## Ti5VC3 [C2/m]
r2SCAN, for the best-conducting or the mean polarisation results
remark: above a zero of ε1 at 1.07 eV that is too damped to count
first plasmon energy E_p (best-conducting or mean polarisation): 16.74 eV

## YB12 [Fm-3m]
r2SCAN, for the best-conducting or the mean polarisation results
first plasmon energy E_p (best-conducting or mean polarisation): 1.55 eV

## Sc4In3Al [P4/mmm], wavelength: 1064, thickness: 10
r2SCAN, for the best-conducting or the mean polarisation results
remark: above a zero of ε1 at 1.35 eV that is too damped to count
first plasmon energy E_p (best-conducting or mean polarisation): 13.69 eV

## LuCu6In6 [Immm]
r2SCAN, for the best-conducting or the mean polarisation results
first plasmon energy E_p (best-conducting or mean polarisation): 12.59 eV

## TiZn2 Laves phase
r2SCAN, for the best-conducting or the mean polarisation results
remark: above a zero of ε1 at 1.24 eV that is too damped to count
first plasmon energy E_p (best-conducting or mean polarisation): 14.45 eV

## Fe6Co [R-3m]
r2SCAN, for the best-conducting or the mean polarisation results
remark: above a zero of ε1 at 2.92 eV that is too damped to count
first plasmon energy E_p (best-conducting or mean polarisation): 7.03 eV

## Th5Rh2 [C2/c]
r2SCAN, for the best-conducting or the mean polarisation results
first plasmon energy E_p (best-conducting or mean polarisation): 12.72 eV

## Fe2MnAl [I4/mmm]
r2SCAN, for the best-conducting or the mean polarisation results
remark: above a zero of ε1 at 0.31 eV that is too damped to count
first plasmon energy E_p (best-conducting or mean polarisation): 18.34 eV

## Y5TeSe4 [C2/m], wavelength: 633, thickness: 10
r2SCAN+rVV10, for the best-conducting or the mean polarisation results
remark: above a zero of ε1 at 2.63 eV that is too damped to count
first plasmon energy E_p (best-conducting or mean polarisation): 16.76 eV

## Y5Bi4Se [R-3m]
r2SCAN+rVV10, for the best-conducting or the mean polarisation results
remark: above a zero of ε1 at 0.82 eV that is too damped to count
first plasmon energy E_p (best-conducting or mean polarisation): 15.09 eV

## Y2AuAl [Fm-3m]
r2SCAN, for the best-conducting or the mean polarisation results
remark: above a zero of ε1 at 1.13 eV that is too damped to count
first plasmon energy E_p (best-conducting or mean polarisation): 12.00 eV

## Hf4SiN2 [Cmcm]
r2SCAN, for the best-conducting or the mean polarisation results
remark: above a zero of ε1 at 0.81 eV that is too damped to count
first plasmon energy E_p (best-conducting or mean polarisation): 18.74 eV

## Y5Zn2Sb [I4/mcm]
r2SCAN, for the best-conducting or the mean polarisation results
remark: above a zero of ε1 at 0.20 eV that is too damped to count
first plasmon energy E_p (best-conducting or mean polarisation): 13.29 eV

## CrV2Te4 [Cm]
r2SCAN, for the best-conducting or the mean polarisation results
remark: above a zero of ε1 at 0.36 eV that is too damped to count
first plasmon energy E_p (best-conducting or mean polarisation): 17.59 eV

## Ca2VO4 [I4/mmm]
r2SCAN, for the best-conducting or the mean polarisation results
first plasmon energy E_p (best-conducting or mean polarisation): 1.32 eV

## Sc4As3S [Cmmm]
r2SCAN, for the best-conducting or the mean polarisation results
remark: above a zero of ε1 at 0.99 eV that is too damped to count
first plasmon energy E_p (best-conducting or mean polarisation): 17.97 eV

## Ti3Mo2Si3 [Amm2]
r2SCAN, for the best-conducting or the mean polarisation results
remark: above a zero of ε1 at 0.60 eV that is too damped to count
first plasmon energy E_p (best-conducting or mean polarisation): 20.32 eV

## Zr3TaN2 [R-3m]
r2SCAN, for the best-conducting or the mean polarisation results
remark: above a zero of ε1 at 3.30 eV that is too damped to count
first plasmon energy E_p (best-conducting or mean polarisation): 16.22 eV

## In2Sb2Te5 [P-3m1]
r2SCAN, for the best-conducting or the mean polarisation results
remark: above a zero of ε1 at 0.72 eV that is too damped to count
first plasmon energy E_p (best-conducting or mean polarisation): 15.83 eV

## BaLa8Co4 [I4/m]
r2SCAN, for the best-conducting or the mean polarisation results
remark: above a zero of ε1 at 0.43 eV that is too damped to count
first plasmon energy E_p (best-conducting or mean polarisation): 9.12 eV

## Hf6Sn2O [P4/mnc]
r2SCAN, for the best-conducting or the mean polarisation results
remark: above a zero of ε1 at 0.40 eV that is too damped to count
first plasmon energy E_p (best-conducting or mean polarisation): 16.78 eV

## Sr2IrGa [R3m]
r2SCAN, for the best-conducting or the mean polarisation results
remark: above a zero of ε1 at 1.55 eV that is too damped to count
first plasmon energy E_p (best-conducting or mean polarisation): 5.71 eV

## SmFeCo [Imma]
r2SCAN, for the best-conducting or the mean polarisation results
remark: above a zero of ε1 at 0.49 eV that is too damped to count
first plasmon energy E_p (best-conducting or mean polarisation): 14.18 eV

## Ca2CuGe2 [C2/m]
r2SCAN, for the best-conducting or the mean polarisation results
remark: above a zero of ε1 at 1.15 eV that is too damped to count
first plasmon energy E_p (best-conducting or mean polarisation): 14.17 eV

## Hg5Pb [Pmmn], wavelength: 532, thickness: 10
PBEsol, for the best-conducting or the mean polarisation results
first plasmon energy E_p (best-conducting or mean polarisation): 9.06 eV

## Sc2SnSb [Cmcm]
r2SCAN, for the best-conducting or the mean polarisation results
remark: above a zero of ε1 at 0.69 eV that is too damped to count
first plasmon energy E_p (best-conducting or mean polarisation): 15.00 eV

## Sc8C3OS4 [R-3m], wavelength: 633, thickness: 10
PBEsol, for the best-conducting or the mean polarisation results
first plasmon energy E_p (best-conducting or mean polarisation): 1.18 eV

## Zr3Te2 [I4/mmm]
r2SCAN, for the best-conducting or the mean polarisation results
remark: above a zero of ε1 at 0.79 eV that is too damped to count
first plasmon energy E_p (best-conducting or mean polarisation): 17.60 eV

## Hf4TiN4 [I4/m], wavelength: 633, thickness: 10
PBEsol, for the best-conducting or the mean polarisation results
remark: above a zero of ε1 at 4.11 eV that is too damped to count
first plasmon energy E_p (best-conducting or mean polarisation): 20.21 eV

## SmCo2B2 [I4/mmm]
r2SCAN+rVV10, for the best-conducting or the mean polarisation results
remark: above a zero of ε1 at 0.83 eV that is too damped to count
first plasmon energy E_p (best-conducting or mean polarisation): 14.44 eV

## Mg2ZrSn [P4/nmm]
r2SCAN, for the best-conducting or the mean polarisation results
remark: above a zero of ε1 at 1.10 eV that is too damped to count
first plasmon energy E_p (best-conducting or mean polarisation): 14.12 eV

## TiNiSi-type LaPdSn, wavelength: 800, thickness: 10
PBEsol, for the best-conducting or the mean polarisation results
remark: above a zero of ε1 at 0.83 eV that is too damped to count
first plasmon energy E_p (best-conducting or mean polarisation): 12.15 eV